Simulation summary

[DFT-HSE06] BeCu2SnSeS3 in P1: calculated E_gap = 1.68 eV
[DFT-HSE06] In5NP3As in Imm2, -1% uniaxial strain along [100]: calculated E_gap = 0.48 eV
[DFT-r2SCAN] Lu2TeSeH2 in P-6m2, 1 + 1 superlattice: calculated E_gap = 1.93 eV
[DFT-HSE06] trigonal Ga6As5N in No. 157: calculated E_gap = 0.48 eV
[DFT-HSE06] SrPbBr4 in C2/m: calculated E_gap = 3.95 eV
[DFT-PBEsol] half-Heusler YPdSb in No. 216, (001) plane strained biaxially by -3.6%, remaining dimensions unchanged: calculated E_gap = 0.18 eV
[DFT-HSE06] orthorhombic Ba2Ni2SnSbGe4 in No. 38: calculated E_gap = 0.00 eV
[PBE0] rhombohedral ZnZrO3 in No. 148: calculated E_gap = 6.43 eV
[HSE06+D3(BJ)] trigonal W3MoS3Se5 in No. 156, (0001) plane strained biaxially by -2%: calculated E_gap = 1.25 eV
[B3PW91] AgCuMgSnTe4 in I-4, +2% uniaxial strain along [001], other dimensions held: calculated E_gap = 1.06 eV
[DFT-HSE06] monoclinic Li2ThGeSeS3 in No. 6: calculated E_gap = 1.79 eV
[DFT-r2SCAN] Zn2HgSe2Te in Cm, +1.5% shear strain between [100] and [010]: calculated E_gap = 0.00 eV
[DFT (LDA)] MgAg2GeSe4 in I-4, +1.6% uniaxial strain along [100]: calculated E_gap = 0.37 eV
[DFT-HSE06] tetragonal Ag4Cl3Br in No. 121, under uniaxial strain of -0.75% in the [001] direction: calculated E_gap = 2.63 eV
[GW (G₀W₀@r²SCAN)] MgZn3S2Te2 in C2, +1.6% uniaxial strain along [100], other dimensions held: calculated E_gap = 2.91 eV
[DFT (LDA)] Cd4SSe3 in Pmn21: calculated E_gap = 0.47 eV